Computed values

compound	symmetry	method	electronic DOS at the Fermi energy [per eV per atom]
Y2Ni16Ga	R3m	DFT-r2SCAN	1.06
Ti-Ir-Au compound Ti₂IrAu₂	Cmmm	DFT-r2SCAN	0.69
ScCuB	Cmcm	DFT-r2SCAN	0.31
C₂Cr₃Ge	P6₃/mmc	DFT-r2SCAN	0.65